Calculated properties

Task: estimate the HSE06 ΔSCF on r2SCAN+rVV10 geometries result for a surface Zn atom (bonded to 4 O; 1.1 Å below the adsorbate-free surface's top heavy atom) beside the adsorbed product of the step AlMe2* → AlMe* + Me* (earlier: AlMe3 monomer dissociates at its bond to Me) on bare w-ZnO(10-10) (areal coverage of 0.75 per square nanometer) (remark: its lab check passed, but had no case like this; the product may have lower forms).
Answer: core-level Zn 2p3/2 binding-energy shift (relative to the substrate's own line) 0.36 eV